r2SCAN run on tetragonal WPd₅Ag₂ (#139) finished: average volume per atom = 15 A^3/atom